When orthorhombic TiCu2BaS4 (space group I222) (at a pressure of 4.5 GPa) is calculated with r2SCAN meta-GGA, the volume per atom is 20.8 Å³ per atom. When rhombohedral AuCa2O2Cl (space group R-3m) (biaxially strained by -1% in the (0001) plane) is calculated with HSE06+BSE, the lowest direct exciton binding energy is 0.717 eV, the spectral position of the lowest-energy bright exciton is 3.378 eV and the refractive index at 589 nm including excitonic effects is 2.262. When tetragonal Rh2USi2 (space group I4/mmm) (biaxially strained by +3.6% in the (110) plane) is calculated with HSEsol, the net magnetic moment μ is 0.00 μ_B/atom. When MoPtCo (space group P21/m) is calculated with DFT (PBEsol), the lowest Γ-point phonon frequency excluding acoustic modes (imaginary reported as negative) is 122.5 1/cm.